## θ-Al2O3 [C2/m], vacancy of O, charge +1, spin 1/2, on the O site with 3 Al at a mean 1.83 Å, about Cs symmetry
r2SCAN on HSE06 geometries results
remark: this charge is never the stable one
net spin on all the Al atoms: 0.68 electrons
net spin on all the O atoms: 0.32 electrons

## 2H-AlN, carbon–vacancy complex (CN–VN), charge state +3, total spin 1/2, point group approx. Cs
DD-PBE0 on HSE06 geometries results
net spin on all the Al atoms: 0.12 electrons
net spin on all the C atoms: 0.64 electrons
net spin on all the N atoms: 0.25 electrons